Computed values

Task: estimate the DFT (r2SCAN) result for a Si dangling bond (backed by two N and one O) with added H near the interface of Si4O5N2 on Si(001) (distance from interface 1 into the amorphous Si$_{4}$O$_{5}$N$_{2}$: 1.9 Å) (remark: one site in one model; a lower structure may be missing; not checked against measurements).
Answer: energy gain on capture of a free H atom (positive if bound) without change of the charge state 0 4.10 eV, energy required to remove H as a free atom with E$_{F}$ at the top of the Si valence band 3.41 eV, E$_{bind}$ (isolated H atom reference, E$_{F}$ = E$_{V}$ + E$_{g}$/2 of Si, > 0 if bound) 3.79 eV and E$_{bind}$ (isolated H atom reference, E$_{F}$ = E$_{CBM}$(Si), > 0 if bound) 4.10 eV